Calculated properties

optB88-vdW on rev-vdW-DF2 geometries gives an ordered monolayer of the aminosilane C22H49NSi (O-H* + R-SiMe2(NMe2) → O-SiMe2R* + HNMe2, R = octadecyl) on hydroxylated (-111) surface of monoclinic HfO2, with 2.3 terminal and 2.3 bridging OH per square nanometre (areal density 2.29 nm⁻², 1-molecule supercell) (remark: not checked against measurements) an average reaction energy per adsorbate (uncoated surface and gas as reference, negative = favourable) of -3.09 eV. optB88-vdW on rev-vdW-DF2 geometries predicts that an ordered monolayer of the carboxylic acid C9H18O2 (R-COOH → RCOO* + H*, R = octyl, H* on a surface anion) on pristine (110) surface of rutile SnO2 (areal density 4.66 nm⁻², 2-molecule supercell) (remark: not checked against measurements; sensitive to the slab's thickness; not every molecule is bonded to the surface; protons moved, so the layer isn't quite the equation's product) has an average reaction energy per adsorbate (uncoated surface and gas as reference, negative = favourable) of -2.77 eV.